compound	space group	theory	surface energy σ [J/m^2]
(201)-oriented monoclinic Sr₃GaAlP₄ surface	C2, no. 5	r2SCAN+rVV10	0.81